[r2SCAN molecular dynamics] rearranged form of bare monoclinic HfO2(001), recoil ejection of O from the surface, kick along the outward normal to the O atom, which has 4 O-Hf bonds to the surface and lies 2.13 Å below the highest atom, 1.06 nm² cell at 0 K (remark: not checked against measurements; it probably has to squeeze past another atom): threshold energy for recoil ejection = 13.5 eV, ratio of the recoil energy threshold to the removal energy with atoms held fixed = 1.39